MACE-MPA-0 (machine-learned potential) predicts that Fe4RhZr5 in P4/mmm, No. 123 (remark: without LO-TO splitting) has a highest phonon wavenumber at q = 0 (without LO–TO splitting) of 226 cm⁻¹.
DFT-PBEsol gives a Sb-for-Hg substitution (site 2 of 2) in ordered Cd0.25Hg0.75Se in Pmn2_1, No. 31 (8.33% Sb substitution) a computed maximum gap around the Fermi energy of 0.268 eV and a computed ε(lowest unoccupied) − ε(highest occupied) of 0.000 eV.
rigid-ion Morse (force field) predicts that an anatase-type zirconium dioxide(110) slab (5.7 Å slab) has an E_surf of 2.64 J m-2. When ZrO2 (monoclinic, P21/c) is measured, the mean surface energy is 1.9 J/m² (surface enthalpy, derived from calorimetric data).
r2SCAN+rVV10 predicts that a Ge7Nb10(10-11) slab in P-31m, No. 162 (8.4 Å slab) has a D(E) averaged from about 0.2 eV below to about 0.2 eV above EF of 0.503 states/eV per atom.
MACE-MPA-0 (machine-learned potential) predicts that an Al2GaNi4Y(10-10) slab in R-3m, No. 166 (5.8 Å slab) has an E_surf of 1.61 J m-2.
DFT (LDA) predicts that a Pb-for-In substitution in In2ZnZr3 in P4/mmm, No. 123 (substitution level 1/18) (remark: doubtful: it includes the strain energy of another functional's geometry) has a substitution energy E_sub of 0.41 eV.
r2SCAN+D3(BJ)-ATM gives the (100) surface of BiSO in I4/mmm (7.8 Å film) an E_surf of 0.63 J m-2.
MN12-L gives Al2Au4MgSc in R-3m, No. 166 a D(E) averaged from about 0.4 eV below to about 0.4 eV above EF of 0.368 states/eV per atom.